{"compound": "hexagonal WSi2", "space_group": "P6222", "system": "(0001) surface, 4.4 Å film", "method": "RPBE", "remark": "doubtful: it includes the strain energy of another functional's geometry", "surface formation energy [J/m^2]": 1.90}
{"compound": "orthorhombic Pb5S3Se2", "space_group": "Immm, No. 71", "system": "(010) surface, 6.1 Å film", "method": "PET-MAD-S 1.6 (machine-learned potential)", "surface formation energy [J/m^2]": 0.14}
{"compound": "cubic LiAg2Ga intermetallic", "space_group": "Fm-3m, No. 225", "system": "(110) surface, 4.5 Å film", "method": "SevenNet-l3i5 (machine-learned potential)", "surface formation energy [J/m^2]": 0.62}
{"compound": "eta2-AlCu", "space_group": "C2/m, No. 12", "system": "(010) surface, 8.0 Å film", "method": "MACE-MPA-0 (machine-learned potential)", "surface formation energy [J/m^2]": 1.19}
{"compound": "orthorhombic titanium silicide TiSi", "space_group": "Cmmm, No. 65", "system": "(010) surface, 10.5 Å film", "method": "GGA-PBEsol", "remark": "doubtful: it includes the strain energy of another functional's geometry", "surface formation energy [J/m^2]": 1.42}
{"compound": "tetragonal IrCo2Pt intermetallic", "space_group": "I-4m2, No. 119", "system": "(100) surface, 7.3 Å film", "method": "GGA-PBE", "remark": "doubtful: it includes the strain energy of another functional's geometry", "surface formation energy [J/m^2]": 2.64}
{"compound": "Li2Pt", "space_group": "P6/mmm", "system": "(11-20) surface, 8.3 Å film", "method": "GGA-PBEsol", "surface formation energy [J/m^2]": 0.97}
{"compound": "monoclinic Si2GeN4", "space_group": "P21/m, No. 11", "system": "(010) surface, 7.4 Å film", "method": "LDA", "remark": "doubtful: it includes the strain energy of another functional's geometry", "surface formation energy [J/m^2]": 2.83}
{"compound": "hexagonal WCo intermetallic", "space_group": "P-6m2, No. 187", "system": "(11-20) surface, 4.0 Å film", "method": "r²SCAN", "remark": "doubtful: it includes the strain energy of another functional's geometry", "surface formation energy [J/m^2]": 2.64}
{"compound": "cubic Ti", "space_group": "Fm-3m, No. 225", "system": "(001) surface, 10.3 Å film", "method": "GGA-PBE", "surface formation energy [J/m^2]": 1.60, "measured": "Ti (P63/mmc): mean surface energy 1.7 J/m²"}
{"compound": "trigonal TaSiC2", "space_group": "P3m1, No. 156", "system": "(11-20) surface, 4.8 Å film", "method": "GGA-PBE", "remark": "doubtful: it includes the strain energy of another functional's geometry", "surface formation energy [J/m^2]": 2.02}
{"compound": "orthorhombic potassium selenide K2Se3", "space_group": "Cmc21, No. 36", "system": "(110) surface, 12.0 Å film", "method": "LDA", "surface formation energy [J/m^2]": 0.30}
{"compound": "orthorhombic NbV intermetallic", "space_group": "Cmmm, No. 65", "system": "(100) surface, 8.0 Å film", "method": "GGA-PBE", "surface formation energy [J/m^2]": 2.27}
{"compound": "orthorhombic titanium tungsten silicide TiWSi4", "space_group": "F222, No. 22", "system": "(110) surface, 6.0 Å film", "method": "MACE-MPA-0 (machine-learned potential)", "surface formation energy [J/m^2]": 2.36}
{"compound": "rock-salt HfC", "space_group": "Fm-3m, No. 225", "system": "(110) surface, 4.9 Å film", "method": "LDA (VWN)", "remark": "doubtful: it includes the strain energy of another functional's geometry", "surface formation energy [J/m^2]": 4.17, "measured": "HfC (phase not stated): mean surface energy 2.13 J/m² (1723 K, multiphase equilibrium)"}
{"compound": "T′-phase La2CuO4", "system": "(100) surface, 6.0 Å film", "method": "GGA-PBE", "surface formation energy [J/m^2]": 0.95}